{"formula": "SiC", "sg": "P63mc", "case": "Sn on Si's site at the C core of the basal 90° Shockley partial, 4H polytype, Burgers vector 1/3⟨1-100⟩, line along ⟨11-20⟩, glide plane (0001), core structure: glide set, with the double-period reconstruction, one defect per 12.3 Å of line", "xc": "HSE06 on r2SCAN geometries", "remark": "the same calculation in r2SCAN missed its lab check in Si", "defect–dislocation binding energy for q = 0, positive for attraction [eV]": 0.96}
{"formula": "elemental silicon (Si)", "sg": "#227", "case": "C_i at the core of the undissociated screw dislocation, Burgers vector 1/2⟨110⟩, line along ⟨110⟩, core structure: glide set, reconstructed with a double period, one defect per 15.4 Å of line", "xc": "r²SCAN", "remark": "this method missed its lab check", "defect–dislocation binding energy for q = 0, positive for attraction [eV]": 2.17}
{"formula": "GaAs", "sg": "F-43m", "case": "Si on As's site at the As core of the Frank partial of vacancy type, Burgers vector 1/3⟨111⟩, line along ⟨110⟩, fault plane (111), lowest core structure found, one defect per 16.0 Å of line", "xc": "HSE06 on r2SCAN geometries", "remark": "the same calculation in r2SCAN missed its lab check in Si; includes the potential of a charged line, which depends on the cell", "binding energy to the dislocation (positive = attractive) at a Fermi level 0.26 eV above the VBM [eV]": 0.99, "binding energy to the dislocation (positive = attractive) at a Fermi level 1.22 eV above the VBM [eV]": 0.58}